Ba₄GaN [C2/m] by r2SCAN+rVV10 -> average partial charge on barium by Bader partitioning 0.83 e, average partial charge on gallium by Bader partitioning -1.46 e, average partial charge on nitrogen by Bader partitioning -1.85 e
Ag₇Ga₂Zn₂ [Imm2] by DFT (r2SCAN) -> average partial charge on silver by Bader partitioning -0.15 e, average partial charge on zinc by Bader partitioning 0.29 e, average partial charge on gallium by Bader partitioning 0.24 e
IrTeY₂ [R3m] by r2SCAN+rVV10 -> average partial charge on yttrium by Bader partitioning 1.73 e, average partial charge on iridium by Bader partitioning -2.16 e, average partial charge on tellurium by Bader partitioning -1.30 e
Cu₃Mg₄ [I4/mmm] by DFT (r2SCAN) -> average partial charge on magnesium by Bader partitioning 1.24 e, average partial charge on copper by Bader partitioning -1.66 e
Y2Au3ZnAl4 [P-4m2] by DFT (r2SCAN) -> average partial charge on yttrium by Bader partitioning 1.75 e, average partial charge on gold by Bader partitioning -2.95 e, average partial charge on zinc by Bader partitioning -0.78 e, average partial charge on aluminum by Bader partitioning 1.53 e
B₂Co₂LaN [I4/mmm] by DFT (r2SCAN) -> average partial charge on lanthanum by Bader partitioning 1.67 e, average partial charge on cobalt by Bader partitioning -0.14 e, average partial charge on boron by Bader partitioning 0.37 e, average partial charge on nitrogen by Bader partitioning -2.14 e
Cs₃NaSe₆U₂ [C2/m] by r2SCAN+rVV10 -> average partial charge on cesium by Bader partitioning 0.77 e, average partial charge on sodium by Bader partitioning 0.86 e, average partial charge on uranium by Bader partitioning 1.98 e, average partial charge on selenium by Bader partitioning -1.19 e
C₆H₆N₄S₂ [P2₁/c] by r2SCAN+rVV10 -> average partial charge on carbon by Bader partitioning 0.43 e, average partial charge on hydrogen by Bader partitioning 0.35 e, average partial charge on nitrogen by Bader partitioning -1.29 e, average partial charge on sulfur by Bader partitioning 0.23 e
As₃Ge₂Sn [C2/m] by r2SCAN+rVV10 -> average partial charge on tin by Bader partitioning 0.62 e, average partial charge on germanium by Bader partitioning 0.26 e, average partial charge on arsenic by Bader partitioning -0.38 e
FeO₆V₂ [C2/c] by r2SCAN+U -> average partial charge on iron by Bader partitioning 1.60 e, average partial charge on vanadium by Bader partitioning 2.31 e, average partial charge on oxygen by Bader partitioning -1.04 e
CaCd₂F₉Tl₃ [P3̄m1] by DFT (r2SCAN) -> average partial charge on thallium by Bader partitioning 0.88 e, average partial charge on calcium by Bader partitioning 1.66 e, average partial charge on cadmium by Bader partitioning 1.49 e, average partial charge on fluorine by Bader partitioning -0.81 e
OZr₆ [P3̄1c] by DFT (r2SCAN) -> average partial charge on zirconium by Bader partitioning 0.25 e, average partial charge on oxygen by Bader partitioning -1.50 e